Calculations on Nb_Hf near the a-HfO₂/a-SiO₂ interface (at a depth of 0.2 Å in amorphous HfO₂ from interface 2, 7-fold coordinated by O) with HSE06 hybrid DFT (remark: one site in one model; includes a wider rearrangement of the stack; not converged with the cell's size; this method missed its lab check) yield a thermodynamic charge-state transition energy (-1/-3) measured from the valence band top of amorphous HfO₂ of 4.42 eV, a trap depth below the conduction band of amorphous HfO₂, -1/-3 transition of 1.14 eV, a thermodynamic charge-state transition energy (-1/-3) measured from the valence band top of amorphous SiO₂ of 4.88 eV and a trap depth below the conduction band of amorphous SiO₂, -1/-3 transition of 2.59 eV. With HSE06 hybrid DFT, we obtain for Al_Hf near the a-HfO₂/a-Al₂O₃ interface (at a depth of 2.2 Å in amorphous HfO₂ from interface 2, 6-fold coordinated by O) (remark: one site in one model; a metastable level; not converged with the cell's size; this method missed its lab check) a thermodynamic charge-state transition energy (0/-1) measured from the valence band top of amorphous HfO₂ of 1.34 eV, a trap depth below the conduction band of amorphous HfO₂, 0/-1 transition of 4.21 eV, a thermodynamic charge-state transition energy (0/-1) measured from the valence band top of amorphous Al₂O₃ of 1.09 eV and a trap depth below the conduction band of amorphous Al₂O₃, 0/-1 transition of 4.35 eV.